Calculated properties

Q: What does GGA-PBE give for orthorhombic SbBN₂ (Pmmn)?
A: The mean density of states in a window of roughly ±0.2 eV centred on E_F is 0.280 states/eV per atom.

Q: What does r²SCAN give for trigonal TaW₂Mo₂C₅ (P3m1) (+1.5% shear strain between [1-100] and [0001])?
A: The calculated electronic band gap is 0.0 eV.